Calculated properties

Q: What does DFT-r2SCAN give for AgScSnS₄ (#74)?
A: The electron density of states mass is 0.22 m_e, the effective density of conduction states at 300 K is 2.7e+18 per cm³, the distance to the next conduction band is 0.33 eV, the hole mass is 0.83 m_e, the hole density of states mass is 1.7 m_e and the effective density of valence states at 300 K is 5.3e+19 per cm³.